{"compound": "wurtzite GaN", "space_group": "P63mc", "system": "Mn on Ga's site, charge +2, spin 1, about C3v symmetry, nucleus: N with 1 Mn at 1.81 Å and 3 Ga at 2.04 Å, 1.81 Å from the atom with the most spin, mean of 4 alike", "method": "r2SCAN on HSE06 geometries", "remark": "in a test radical the isotropic part was over 25% off the all-electron value", "isotropic ¹⁴N hyperfine coupling a [MHz]": -1.39, "axial ¹⁴N hyperfine coupling b (A∥ = a + 2b) [MHz]": -1.64}
{"compound": "β-Si3N4", "space_group": "P63/m", "system": "vacancy of Si, charge -3, spin 1/2, about Cs symmetry, nucleus: N with 2 Si at 1.65 to 1.66 Å, with the most spin", "method": "HSE06 hybrid DFT", "isotropic ¹⁴N hyperfine coupling a [MHz]": 27.1, "axial ¹⁴N hyperfine coupling b (A∥ = a + 2b) [MHz]": 36.1, "quadrupole coupling eQVzz/h of ¹⁴N [MHz]": 4.98, "field-gradient asymmetry η": 0.86, "net spin on the atom (in its Voronoi cell) [electrons]": 0.738, "net s spin on the atom (in its PAW sphere) [electrons]": 0.019}